Simulation summary

When Al(CH3CH(CH2)CH3)F2/NiAl(100) (Al-terminated) is calculated with rev-vdW-DF2, the shortest Al(adsorbate)–Al(surface) bond length is 2.82 Å, the d_min(F–Al), adsorbate F to surface Al is 1.83 Å, the intra-adsorbate Al–C bond length is 1.97 Å, the maximum C-C bond length within the adsorbate is 1.54 Å and the intra-adsorbate Al–F bond length is 1.89 Å.